First-principles data

Within harmonic transition-state theory on optB88-vdW//rev-vdW-DF2, the reaction Ir(CH2CHCH2)(CO)3* → Ir(CH2CHCH)(CO)3* + H* on Ir(111) (remark: the same calculation in rev-vdW-DF2 missed its lab check on barriers; a bond is so stretched that an adsorbate may be little more than its pieces; a ligand is bound by another atom than usual; the barrier may be far too high, as the path may not begin at the reactant's lowest pose; it probably has a faster way to split) is found to have a log₁₀ of the forward rate constant kf (s⁻¹) at 200 °C of 6.6, a log₁₀ of the forward rate constant kf (s⁻¹) at 300 °C of 7.8 and a log₁₀ of the forward rate constant kf (s⁻¹) at 400 °C of 8.6. Within harmonic transition-state theory on r2SCAN+rVV10//rev-vdW-DF2, Al(CH3CH(CH2)CH3)3* → Al(CH3CH(CH2)CH3)2* + CH3CH(CH2)CH3* on the Al/Ru-terminated RuAl(110) surface (remark: the same calculation in rev-vdW-DF2 missed its lab check on barriers; the slab's lower magnetic state isn't used) is found to have a log₁₀ of the forward rate constant kf (s⁻¹) at 200 °C of 11.7, a log₁₀ of the forward rate constant kf (s⁻¹) at 300 °C of 12.1, a log₁₀ of the forward rate constant kf (s⁻¹) at 400 °C of 12.3, a log10(k_rev/s⁻¹) at 300 °C, per site at unit coverages of 7.5 and a log10 of the reaction probability per gas-surface collision at 300 °C of 0.0. Within harmonic transition-state theory on optB88-vdW//rev-vdW-DF2, the reaction HCOOH* → HCO* + OH* on Ru(0001) precovered with 2.9 tmm per nm² (1.02 nm² cell, tmm: trimethylenemethane) (remark: the same calculation in rev-vdW-DF2 missed its lab check on clean surfaces' barriers) is found to have a log₁₀ of the forward rate constant kf (s⁻¹) at 200 °C of 11.4, a log₁₀ of the forward rate constant kf (s⁻¹) at 300 °C of 11.8 and a log₁₀ of the forward rate constant kf (s⁻¹) at 400 °C of 12.0. the reaction Co(acac)3* → Co(CH3C(O)CHC(CH2)O)(acac)2* + H* on Si-terminated CoSi2(111) precovered with 16.1 Si per nm² (1.49 nm² cell, acac: acetylacetonate) was studied in harmonic transition-state theory on RPBE//rev-vdW-DF2 (remark: may be too fast, as any rise to the separated fragments isn't counted; the reactant is unbound in this method, so this means little), where its log₁₀ of the forward rate constant kf (s⁻¹) at 200 °C equals -8.4, its log₁₀ of the forward rate constant kf (s⁻¹) at 300 °C equals -4.6 and its log₁₀ of the forward rate constant kf (s⁻¹) at 400 °C equals -1.9. *N2H4 → *NH2NH + *H on Mo(321) predosed with bromine to 6.3 atoms nm⁻² (1.11 nm² cell) was studied in harmonic transition-state theory on rev-vdW-DF2 (remark: this method missed its lab check on clean surfaces' barriers; the barrier may be too high, as the path starts above the reactants' lowest state), where its log₁₀ of the forward rate constant kf (s⁻¹) at 200 °C equals 7.2, its log₁₀ of the forward rate constant kf (s⁻¹) at 300 °C equals 8.2, its log₁₀ of the forward rate constant kf (s⁻¹) at 400 °C equals 8.9 and its log10(k_rev/s⁻¹) at 300 °C, per site at unit coverages equals -0.2. the CH3CH2CH2* → CH3CH2CH* + H* step on ZrSi2(021) with Si termination and axes c < a < b was studied in harmonic transition-state theory on r2SCAN+rVV10//rev-vdW-DF2 (remark: the same calculation in rev-vdW-DF2 missed its lab check on barriers), where its log₁₀ of the forward rate constant kf (s⁻¹) at 200 °C equals 2.6, its log₁₀ of the forward rate constant kf (s⁻¹) at 300 °C equals 4.4, its log₁₀ of the forward rate constant kf (s⁻¹) at 400 °C equals 5.7 and its log10(k_rev/s⁻¹) at 300 °C, per site at unit coverages equals 6.0. Within harmonic transition-state theory on RPBE//rev-vdW-DF2, the cleavage of adsorbed AlCl3 to adsorbed AlCl2 plus adsorbed Cl on Al/Ni-terminated NiAl(110) precovered to 2.4 dmap per nm² (1.64 nm² cell, dmap: 1-dimethylamino-2-propoxide) (remark: the layer has a lower arrangement that the search missed; the saddle has no imaginary mode on a rigid slab; the layer rearranges into a higher form than its reference, and a lower one may exist; may be too fast, as any rise to the separated fragments isn't counted) is found to have a log₁₀ of the forward rate constant kf (s⁻¹) at 200 °C of 11.6, a log₁₀ of the forward rate constant kf (s⁻¹) at 300 °C of 11.8 and a log₁₀ of the forward rate constant kf (s⁻¹) at 400 °C of 11.9. the reaction RhCp(CO)2* → Rh(CO)2* + (Cp)* on Rh(211) precovered with 7.3 CO per nm² (1.78 nm² cell) was studied in harmonic transition-state theory on optB88-vdW//rev-vdW-DF2 (remark: the same calculation in rev-vdW-DF2 missed its lab check on clean surfaces' barriers; the barrier may be too high, as the path starts above the reactants' lowest state; may be too fast, as any rise to the separated fragments isn't counted), where its log₁₀ of the forward rate constant kf (s⁻¹) at 200 °C equals 3.1, its log₁₀ of the forward rate constant kf (s⁻¹) at 300 °C equals 4.7, its log₁₀ of the forward rate constant kf (s⁻¹) at 400 °C equals 5.8 and its base-10 logarithm of the reaction probability per incident gas molecule at 300 °C, if not blocked by the layer equals 0.0.